r2SCAN ΔSCF on r2SCAN+rVV10 geometries run on hydroxylated α-cristobalite SiO2(101) (single silanols, 4.9 OH/nm²), O atom (in C8H21HfO4; bonded to C and Hf; one of 3 alike) of reacted Hf(OEt)4 (turned into C8H21HfO4 (with H from the slab, on O)), areal coverage of 0.61 per square nanometer (remark: its lab check passed, but had no case like this; other products may be lower) finished: core-level O 1s binding energy (from the vacuum level of the adsorbate-free surface, calibrated to one measured line) = 536.17 eV, core-level O 1s binding-energy shift (relative to the substrate's own line) = -1.80 eV, initial-state part of the O 1s shift (relative to the substrate's own line) = -1.27 eV, final-state (screening) part of the O 1s shift (relative to the substrate's own line) = -0.53 eV
r2SCAN ΔSCF on r2SCAN+rVV10 geometries run on HfO2(-111) (monoclinic, hydroxylated, 2.3 terminal OH nm⁻² + 2.3 bridging OH nm⁻²), surface O atom (bonded to 2 Hf, and to Ru of the adsorbate; 0.7 Å below the adsorbate-free surface's top heavy atom) beside the adsorbed product of the step O-H* + RuCp2 → O-Ru(C5H5)* + CpH, areal coverage of 0.76 per square nanometer (remark: its lab check passed, but had no case like this; the product may have lower forms) finished: core-level O 1s binding energy (from the vacuum level of the adsorbate-free surface, calibrated to one measured line) = 534.82 eV, core-level O 1s binding-energy shift (relative to the substrate's own line) = -0.38 eV, initial-state part of the O 1s shift (relative to the substrate's own line) = -0.24 eV, final-state (screening) part of the O 1s shift (relative to the substrate's own line) = -0.14 eV
HSE06 ΔSCF on r2SCAN+rVV10 geometries run on hydroxylated α-Al2O3(0001) termination with 15.3 μ-OH/nm², surface O atom (bonded to H and Al, and to Nb of the adsorbate; donating 2 H bonds to O; 0.4 Å above the adsorbate-free surface's top heavy atom) beside intact adsorbed NbF5, areal coverage of 0.73 per square nanometer (remark: its lab check passed, but had no case like this; a bond of the surface opens) finished: core-level O 1s binding energy (from the vacuum level of the adsorbate-free surface, calibrated to one measured line) = 536.37 eV, core-level O 1s binding-energy shift (relative to the substrate's own line) = 2.21 eV
HSE06 ΔSCF on r2SCAN+rVV10 geometries run on clean MgO(100) surface, O atom (bonded to C, and to Mg of the surface) of intact adsorbed HCOOH, areal coverage of 0.71 per square nanometer (remark: at best metastable, as a reacted form is lower) finished: core-level O 1s binding energy (from the vacuum level of the adsorbate-free surface, calibrated to one measured line) = 534.95 eV, core-level O 1s binding-energy shift (relative to the substrate's own line) = 1.26 eV
RPBE ΔSCF on r2SCAN+rVV10 geometries run on clean Ru(0001), O atom (bonded to C, and to Ru of the surface) of intact adsorbed CF3COOH, areal coverage of 0.99 per square nanometer (remark: its lab check passed, but had no case like this) finished: core-level O 1s binding energy (from the Fermi level, calibrated to one measured line) = 530.29 eV
PBEsol ΔSCF on r2SCAN+rVV10 geometries run on OH-terminated amorphous InGaZnO4 (6.9 OH nm⁻²), surface O atom (bonded to H and Ga, and to In of the adsorbate; 0.4 Å below the adsorbate-free surface's top heavy atom) beside intact adsorbed InCp, areal coverage of 0.86 per square nanometer (remark: its lab check passed, but had no case like this; one small patch, and a learned potential made the glass; the surface is metastable, as it has a lower form; partly dissociated, with a bond stretched by over 18%) finished: core-level O 1s binding energy (from the vacuum level of the adsorbate-free surface, calibrated to one measured line) = 536.81 eV, core-level O 1s binding-energy shift (relative to the substrate's own line) = 2.17 eV
PBEsol ΔSCF on r2SCAN+rVV10 geometries run on gaseous triisopropoxoaluminium (Al(OiPr)3), O atom (bonded to C and Al; one of 3 alike), gas phase, single molecule (remark: its lab check passed, but lacked some of these elements) finished: core-level O 1s binding energy (from the vacuum level, calibrated to one measured line) = 537.04 eV, core-level O 1s binding-energy shift (relative to O bonded to 2 H in gaseous H2O) = -2.86 eV
r2SCAN ΔSCF on r2SCAN+rVV10 geometries run on Si0.5Ge0.5(100)-2×1 with 1 ML of H (one on every dimer atom), O atom (in ClOS; bonded to S, and to Si of the surface) of reacted SOCl2 (split into ClOS (on Si) and Cl (on Ge)), areal coverage of 0.82 per square nanometer (remark: its lab check passed, but had no case like this; one random arrangement of the alloy; other products may be lower) finished: core-level O 1s binding energy (from the vacuum level of the adsorbate-free surface, calibrated to one measured line) = 536.89 eV